DFT results

Compound, Symmetry, Functional, Result
NiTlSbCl6, "P312, #149", r2SCAN+U+rVV10 shifted to the HSE06 gap, n(0) 2.00; clamped-ion dielectric permittivity ε(∞) 3.99; index of refraction n for 589 nm light 2.07; Δn (long-wavelength limit) 0.024; birefringence at a wavelength of 589 nm 0.022; νd 17
Sr3Na3Sb2As, "P-62m, #189", r2SCAN+rVV10 shifted to the HSE06 gap, n(0) 2.83; clamped-ion dielectric permittivity ε(∞) 7.99; index of refraction n for 589 nm light 3.61; Δn (long-wavelength limit) 0.003; birefringence at a wavelength of 589 nm 0.044; optical absorption edge at 1 μm⁻¹ (direct transitions only) 1.70 eV
FeRaBr4, "I4_122, #98", r2SCAN+U+rVV10 shifted to the HSE06 gap, n(0) 1.74; clamped-ion dielectric permittivity ε(∞) 3.02; index of refraction n for 589 nm light 1.77; Δn (long-wavelength limit) 0.040; birefringence at a wavelength of 589 nm 0.046; νd 29
AlCeRbS4, "P2_1/m, #11", r2SCAN+rVV10 shifted to the HSE06 gap, n(0) 2.53; clamped-ion dielectric permittivity ε(∞) 6.40; index of refraction n for 589 nm light 3.10; Δn (long-wavelength limit) 0.316; birefringence at a wavelength of 589 nm 0.673; optical absorption edge at 1 μm⁻¹ (direct transitions only) 1.38 eV
PuSbCl6, "R-3, #148", r2SCAN+rVV10 shifted to the HSE06 gap, n(0) 1.95; clamped-ion dielectric permittivity ε(∞) 3.82; index of refraction n for 589 nm light 2.01; Δn (long-wavelength limit) 0.017; birefringence at a wavelength of 589 nm 0.022; νd 25
Rh2Te2IBr, "Cm, #8", r2SCAN+rVV10 shifted to the HSE06 gap, n(0) 3.45; clamped-ion dielectric permittivity ε(∞) 11.9; index of refraction n for 589 nm light 4.46; Δn (long-wavelength limit) 0.486; birefringence at a wavelength of 589 nm 1.171; optical absorption edge at 1 μm⁻¹ (direct transitions only) 1.43 eV
BeZnO2, "I-42d, #122", r2SCAN shifted to the HSE06 gap, n(0) 1.82; clamped-ion dielectric permittivity ε(∞) 3.31; index of refraction n for 589 nm light 1.84; Δn (long-wavelength limit) 0.020; birefringence at a wavelength of 589 nm 0.022; νd 47
C28H40Cl4N2Nb, "P1, #1", r2SCAN+rVV10 shifted to the HSE06 gap, n(0) 1.79; clamped-ion dielectric permittivity ε(∞) 3.20; index of refraction n for 589 nm light 1.90; Δn (long-wavelength limit) 0.074; birefringence at a wavelength of 589 nm 0.135; optical absorption edge at 1 μm⁻¹ (direct transitions only) 2.38 eV
NbGaMg2N4, "Pmn2_1, #31", r2SCAN shifted to the HSE06 gap, n(0) 2.29; clamped-ion dielectric permittivity ε(∞) 5.24; index of refraction n for 589 nm light 2.37; Δn (long-wavelength limit) 0.076; birefringence at a wavelength of 589 nm 0.090; νd 23
C16H18N4S2, "P2_1/c, #14", r2SCAN+rVV10 shifted to the HSE06 gap, n(0) 1.81; clamped-ion dielectric permittivity ε(∞) 3.28; index of refraction n for 589 nm light 1.87; Δn (long-wavelength limit) 0.263; birefringence at a wavelength of 589 nm 0.315; νd 17
FeRbFr2F6, "Fm-3m, #225", r2SCAN+U shifted to the HSE06 gap, n(0) 1.55; clamped-ion dielectric permittivity ε(∞) 2.39; index of refraction n for 589 nm light 1.56; νd 68; optical absorption edge at 1 μm⁻¹ (direct transitions only) 6.39 eV; calculated E_onset − Eg 1.12 eV
C15H10BrClO3S, "P-1, #2", r2SCAN+rVV10 shifted to the HSE06 gap, n(0) 1.83; clamped-ion dielectric permittivity ε(∞) 3.36; index of refraction n for 589 nm light 1.89; Δn (long-wavelength limit) 0.257; birefringence at a wavelength of 589 nm 0.293; νd 19
Ca2TlCs3Cl9, "P-3m1, #164", r2SCAN+rVV10 shifted to the HSE06 gap, n(0) 1.80; clamped-ion dielectric permittivity ε(∞) 3.26; index of refraction n for 589 nm light 1.79; Δn (long-wavelength limit) 0.084; birefringence at a wavelength of 589 nm 0.035; optical absorption edge at 1 μm⁻¹ (direct transitions only) 1.05 eV
dirubidium peroxide (Rb2O2), "Cmce, #64", r2SCAN shifted to the HSE06 gap, n(0) 1.61; clamped-ion dielectric permittivity ε(∞) 2.61; index of refraction n for 589 nm light 1.64; Δn (long-wavelength limit) 0.095; birefringence at a wavelength of 589 nm 0.106; νd 29
Gd2CsF7, "Cmmm, #65", r2SCAN shifted to the HSE06 gap, n(0) 1.47; clamped-ion dielectric permittivity ε(∞) 2.17; index of refraction n for 589 nm light 1.48; Δn (long-wavelength limit) 0.009; birefringence at a wavelength of 589 nm 0.009; νd 99
C8H4BrNO3, "Pna2_1, #33", r2SCAN+rVV10 shifted to the HSE06 gap, n(0) 1.86; clamped-ion dielectric permittivity ε(∞) 3.48; index of refraction n for 589 nm light 1.93; Δn (long-wavelength limit) 0.024; birefringence at a wavelength of 589 nm 0.019; νd 16
Rb3Sc2InS6, C2/m, r2SCAN+rVV10 shifted to the HSE06 gap, n(0) 2.28; clamped-ion dielectric permittivity ε(∞) 5.19; index of refraction n for 589 nm light 2.42; Δn (long-wavelength limit) 0.134; birefringence at a wavelength of 589 nm 0.192; νd 11
UPaLi2N4, "I-4m2, #119", r2SCAN shifted to the HSE06 gap, n(0) 2.58; clamped-ion dielectric permittivity ε(∞) 6.66; index of refraction n for 589 nm light 2.77; Δn (long-wavelength limit) 0.006; birefringence at a wavelength of 589 nm 0.035; optical absorption edge at 1 μm⁻¹ (direct transitions only) 2.55 eV
C9H7Mo2N7O6, "P-1, #2", r2SCAN+rVV10 shifted to the HSE06 gap, n(0) 1.95; clamped-ion dielectric permittivity ε(∞) 3.81; index of refraction n for 589 nm light 2.02; Δn (long-wavelength limit) 0.410; birefringence at a wavelength of 589 nm 0.473; νd 18
AgHgS2O8, "C2/m, #12", r2SCAN shifted to the HSE06 gap, n(0) 2.13; clamped-ion dielectric permittivity ε(∞) 4.52; index of refraction n for 589 nm light 1.97; Δn (long-wavelength limit) 0.431; birefringence at a wavelength of 589 nm 0.699; optical absorption edge at 1 μm⁻¹ (direct transitions only) 1.78 eV
Sr2Pb2HoCu3O8, P21/c, r2SCAN shifted to the HSE06 gap, n(0) 2.39; clamped-ion dielectric permittivity ε(∞) 5.69; index of refraction n for 589 nm light 2.61; Δn (long-wavelength limit) 0.143; birefringence at a wavelength of 589 nm 0.245; optical absorption edge at 1 μm⁻¹ (direct transitions only) 2.45 eV
Sm5Nb2O12, C2/m, r2SCAN shifted to the HSE06 gap, n(0) 2.18; clamped-ion dielectric permittivity ε(∞) 4.75; index of refraction n for 589 nm light 1.75; Δn (long-wavelength limit) 0.285; birefringence at a wavelength of 589 nm 0.801; optical absorption edge at 1 μm⁻¹ (direct transitions only) 1.81 eV
InSb2Se4Br, "C2/m, #12", r2SCAN+rVV10 shifted to the HSE06 gap, n(0) 3.38; clamped-ion dielectric permittivity ε(∞) 11.4; index of refraction n for 589 nm light 4.51; Δn (long-wavelength limit) 0.600; birefringence at a wavelength of 589 nm 1.444; optical absorption edge at 1 μm⁻¹ (direct transitions only) 1.71 eV
TiIn2F6, "C2/m, #12", r2SCAN+U+rVV10 shifted to the HSE06 gap, n(0) 1.99; clamped-ion dielectric permittivity ε(∞) 3.97; index of refraction n for 589 nm light 2.19; Δn (long-wavelength limit) 0.248; birefringence at a wavelength of 589 nm 0.443; optical absorption edge at 1 μm⁻¹ (direct transitions only) 2.37 eV